First-principles data

Q: What does r2SCAN give for a Zn atom (neighbours O at 1.93, 2.00 and 2.02 Å; H at 1.96 Å; nearest metal Ga at 2.92 Å; 1.96 Å from the defect) at an O vacancy holding one H (charge 0; as H on metal; the missing O was bonded to 2 Ga and 1 Zn; nearest metals Ga at 1.8 Å, Zn at 2.0 Å, Ga at 2.9 Å, Zn at 3.0 Å and Zn at 3.1 Å) in amorphous Ga-Zn oxide (Ga:Zn = 1:1) (remark: a learned potential made the glass; this form is never the stable one in HSE06)?
A: The atomic s spin population ρ<sub>s</sub> in the PAW sphere is 0.018 electrons, the on-site p spin magnetisation within the PAW radius is 0.016 electrons and the d-orbital spin population in the atom's PAW sphere is 0.022 electrons.

Task: estimate the r2SCAN+rVV10 result for one triplet O2 molecule in amorphous Si<sub>4</sub>O<sub>5</sub>N<sub>2</sub> network (at one cell's bottleneck, in a ring of 6 Si, 3 N and 3 O atoms, centred 1.85 Å from the nearest atom of the undisturbed glass, closest contact O to O 2.47 Å, at the transition state) (remark: a learned potential made the glass; the search can miss sites where the gas takes an electron or reacts).
Answer: highest harmonic frequency from the guest-only partial Hessian 1600 cm⁻¹, harmonic vibrational frequency of the guest's 2nd highest mode with the glass atoms frozen 290 cm⁻¹, 3rd largest harmonic wavenumber of the guest species with the host immobilized 250 cm⁻¹, 4th highest guest harmonic frequency in the frozen-host approximation 200 cm⁻¹ and 5th highest guest harmonic frequency in the frozen-host approximation 190 cm⁻¹

Task: estimate the r2SCAN+rVV10 result for one CO2 molecule in carbon-doped oxide (SiCOH) with two CH3 for every three Si (amorphous Si<sub>27</sub>C<sub>18</sub>O<sub>45</sub>H<sub>54</sub> model) (remark: not checked against measurements; the glass is a bond-switching model; in some cells one of the path's saddles is unconfirmed, so the barrier may be too low, or a lower path may be missing, or what the saddle joins is unconfirmed, or the top is approximate, as no saddle converged).
Answer: permeation energy barrier ΔE<sub>perm</sub> (top of the easiest pathway through the glass, with the free gas as zero), median value for 5 cells -0.03 eV, ZPE-corrected permeation barrier (highest point on the lowest-barrier path through the glass, relative to the free gas, median of 5 cells) 0.00 eV, overall diffusion barrier along the optimal minimum-energy path (MEP) through the glass, referenced to the lowest-energy site (5-cell median) 0.38 eV and activation energy for diffusion with ZPE correction (peak of the most favourable route through the glass, measured from the lowest-energy site, median across 5 cells) 0.38 eV

Task: estimate the rev-vdW-DF2//r2SCAN+rVV10 result for the reaction Si-H* + PH3 → Si-PH2* + H2 on Si(110), with one H on each top Si atom (1.25 nm² cell) (remark: r2SCAN+rVV10 missed its lab check on barriers).
Answer: surface reaction barrier starting from the adsorbed state 2.11 eV and transition-state energy relative to the separated reactants 1.95 eV

Task: estimate the a collision-limit estimate on ωB97M(2)//PBE0-D3(BJ) result for the gas-phase reaction Si(nPr)(OMe)3 → Si(OMe)3 + nPr (remark: not checked against measurements).
Answer: upper limit of log10 k∞ (k∞ in s⁻¹) at 200 °C -23.5, upper limit of log10 k∞ (k∞ in s⁻¹) at 300 °C -15.8 and upper limit of log10 k∞ (k∞ in s⁻¹) at 400 °C -10.5

Task: estimate the LAK on r2SCAN geometries result for a Ga atom (neighbours O at 1.81, 1.82 and 1.93 Å; nearest metal Zn at 2.96 Å; 1.62 Å from the defect) with the most spin in its sphere at an O vacancy (charge +1; the missing O was bonded to 2 Ga and 1 Zn; nearest metals Ga at 1.6 Å, Zn at 1.8 Å, Ga at 2.0 Å, Ga at 3.3 Å and Ga at 3.4 Å) in a-InGaZnO (In:Ga:Zn = 1:1:4) (remark: a learned potential made the glass; it may ionize in a larger cell; this form is never the stable one in HSE06).
Answer: atomic s spin population ρ<sub>s</sub> in the PAW sphere 0.075 electrons, on-site p spin magnetisation within the PAW radius 0.082 electrons and d-orbital spin population in the atom's PAW sphere 0.013 electrons

Q: What does r2SCAN+rVV10 give for a free-standing (101) slab of polar orthorhombic (Pca21) ZrO<sub>2</sub> with 8 cation layers (polar axis ∥ c, 1×2 cell (74 Å²), F⁻ added on the (+) face and O→F substitution on the (−) face, 1 each per cell) (remark: not checked against measurements)?
A: The average bond length in cation layer 7 from the positive polar surface is 2.134 Å and the average bond length in cation layer 8 from the positive polar surface is 2.078 Å.

Task: estimate the r2SCAN-D4//PBE0-D3(BJ) result for the gas-phase reaction SiI3N(C(CH3)(NCH(CH3)2))(CH(CH3)2) → CH3CH(CH3)NC(CH3)NC(CH3)CH3 + SiHI3 (remark: the same calculation in ωB97M-V missed its lab check on main-group barriers).
Answer: ΔH‡(298 K), single step 181.5 kJ mol⁻¹

Q: What does r2SCAN ΔSCF on r2SCAN+rVV10 geometries give for an F atom (bonded to Ti of the surface) of reacted MoF6 (split into F5Mo (on O and Ti) and F (on Ti)) on clean anatase TiO<sub>2</sub>(101) (coverage 0.86 × 10¹⁴ cm⁻²) (remark: its lab check passed, but had no case like this; other products may be lower)?
A: The F 1s BE (vs. E<sub>vac</sub> of the adsorbate-free surface, one-point calibration to experiment) is 689.46 eV.

Task: estimate the r2SCAN+rVV10 result for adsorbed H<sub>2</sub>O on clean NiAl(110) (molecularly adsorbed at 1.08 per nm²).
Answer: Bader charge on the adsorbate (net, positive for electron loss) -0.08 e and work function change upon adsorption -0.76 eV

Task: estimate the rev-vdW-DF2//r2SCAN+rVV10 result for EtSH adsorbed on diamond(100)-(2×1), with one H on each dimer atom (coverage 0.99 per nm², intact) (remark: not checked against measurements).
Answer: E<sub>ads</sub> (negative for stable adsorption) -0.29 eV

Task: estimate the r2SCAN result for a Si vacancy with added H near the interface of SiO2 on the polar faces of 4H-SiC (3.2 Å deep in 4H-SiC, interface 1, Si-face (0001) 4H-SiC/SiO<sub>2</sub>) (remark: one site in one model; the defect moves or rebonds away from this site; not checked against measurements).
Answer: binding energy (positive if bound) relative to interstitial H 7.0 Å into the 4H-SiC (Fermi level at the VBM of 4H-SiC) 1.28 eV